Computed values

- Si (space group Fd-3m), (100) cleavage with Sb replacing Si atoms at the fracture plane, 1.69 Sb per nm² or 1 per 4 primitive cells of the plane, neutral cell, cut between atomic planes 1.36 Å apart: r2SCAN (remark: not checked against measurements) change in the relaxed work of separation per Sb atom (its segregation energy from the crystal to the new surface, negative if it embrittles) -2.08 eV, relative change in the relaxed work of separation (from the pure crystal's) -19.3 %, relaxed work of separation (both faces together) 2.36 J/m²